Computed values

GeZr2O6 in C222 by HSEsol → computed smallest direct gap 6.170 eV